We ran PBEsol on a (010)-oriented surface of Ga4As3Sb (space group Cm) (6.1 Å film) and found that its E_surf is 0.6 J/m^2. When the (001) surface of rutile TiO2 (space group P42/mnm) (5.9 Å film) is calculated with r²SCAN (remark: doubtful: it includes the strain energy of another functional's geometry), the E_surf is 1.3 J/m^2. As measured, TiO2 (rutile, P42/mnm) has a mean surface energy of 2.2 J/m² (anhydrous surface).